Calculated properties

With r2SCAN, we obtain for monoclinic SrHf<sub>4</sub>N<sub>6</sub> in C2/m, no. 12 a bulk modulus of 169 GPa.
Calculations on La4Bi3Se in P2/c with r²SCAN+rVV10 yield a bulk modulus of 57 GPa.